Simulation summary

B3-type AlN with cation-site occupancies of 16.7% B and 16.7% Y, stress-free, Al32B8Y8N48 SQS supercell, one configuration by GGA-PBEsol (remark: the same calculation in HSE06 missed its lab check) → calculated band gap (counting any defect levels) 1.82 eV
bare bixbyite In2O3(111), reaction In(HCOO)3* + 3 H* (on O) → In vacancy holding 3 H + In(HCOO)3(g) at a top In atom (originally bonded to 5 O), 1.78 nm² cell by rev-vdW-DF2//r2SCAN+rVV10 (remark: not checked against measurements; a state may be metastable; the last uptake includes an O atom's return to its site) → desorption energy of the etch product 3.03 eV
cubic platinum (Pt) [Fm-3m] by GGA-PBEsol (remark: not checked against measurements) → bulk ballistic conductance per area at 300 K (along [1-21]) 2.17 ×10¹⁵ S/m²
amorphous-phase InGaZnO4, O atom (bonded to 3 In; 3.44 Å from the defect) at an O vacancy holding one H (charge +1; as H on metal; the missing O was bonded to 3 In and 1 Zn; nearest metals Zn at 1.8 Å, In at 2.1 Å, In at 2.4 Å, In at 2.5 Å and Ga at 3.6 Å) by HSE06 on r2SCAN geometries (remark: such values missed their lab check; a learned potential made the glass) → quadrupole coupling C_Q of ¹⁷O 5.27 MHz
cadmium-doped HfO2, monoclinic P21/c polymorph, 3.12% cation-site substitution, 1.56% of O sites vacant as compensation, stress-free, Hf31CdO63 SQS supercell, one configuration by r²SCAN (remark: not checked against measurements) → shortest edge of the pseudocubic cell 5.123 Å, middle edge of the pseudocubic cell 5.184 Å, longest edge of the pseudocubic cell 5.304 Å
gas-phase reaction Fe(C6H6)(dmbd) → Fe(dmbd) + C6H6, dmbd: 2,3-dimethylbutadiene by CCSD(T)//PBE0-D3(BJ) (remark: not checked against measurements; a large T1 diagnostic; the program warned about an electronic state) → bond dissociation enthalpy at 298 K 295.6 kJ/mol
NiSi [Pnma], Pd migration by the interstitial mechanism, axes b < a < c by PBEsol on r2SCAN geometries (remark: not checked against measurements) → migration barrier (along [010]) 2.60 eV, migration barrier (within the (100) plane) 2.75 eV, migration barrier (in all three dimensions) 2.75 eV, solution energy at the highest saddle (against bulk Pd) 3.37 eV, energy of the true interstitial above the lowest form, where it takes a host atom's site 1.64 eV, migration barrier as a true interstitial, never resting on a host atom's site 1.56 eV
cubic Ag-Au-Zn compound AgAuZn2 [Fm-3m], single-crystalline, (111) top surface, in-plane current with I ⟂ [10-1], specularity parameter p = 0 at all surfaces by r2SCAN + a Boltzmann size-effect model (remark: not checked against measurements; its bulk resistivity comes from a calculation that missed its lab check) → square-wire resistivity at 295 K (5 nm wide) 22.1 μΩ cm, square-wire resistivity at 295 K (10 nm wide) 14.3 μΩ cm, square-wire resistivity at 295 K (20 nm wide) 10.3 μΩ cm
pair of neutral Si and Zr atoms in vacuum, head-on approach along the lowest potential curve found, at the stated c.m. energy by scalar-relativistic r2SCAN (remark: not checked against measurements; r2SCAN's free Zr atom has a configuration that isn't the lowest in CCSD(T)) → distance of closest approach (at 1 eV) 1.783 Å, distance of closest approach (at 3 eV) 1.699 Å, distance of closest approach (at 10 eV) 1.522 Å, distance of closest approach (at 30 eV) 1.293 Å, distance of closest approach (at 100 eV) 1.022 Å
process H2NCH2CH2NH2(g) + e⁻ → NH2CHCH2NH2(g) + H⁺(g) + 2e⁻, parent molecule: ethylenediamine by PBE0-D3(BJ)//ωB97X-D3(BJ) → thermochemical threshold energy at 0 K 17.28 eV
interstitial H in amorphous In-Ga-Zn oxide (In:Ga:Zn = 3:2:1), mean over samples by DD-PBE0 (remark: a learned potential made the glass; the activation energy is too high, to judge by measurements) → long-range migration barrier from the deepest site (charge +1) 1.26 eV
solid Rh(C15H21Si) (C15H21Si has SMILES CC1=C(C)C(C[Si](C)(C)c2ccc[cH-]2)=C1C), P-1 molecular solid, 4 f.u. in each primitive cell, hypothetical packing borrowed from the analogous cobalt compound by rev-vdW-DF2 → mean Rh-C bond length 2.181 Å, shortest intermolecular C-H contact 2.52 Å, shortest intermolecular Si-H contact 3.22 Å, shortest intermolecular H-H contact 2.25 Å, shortest intermolecular Rh-C contact 3.99 Å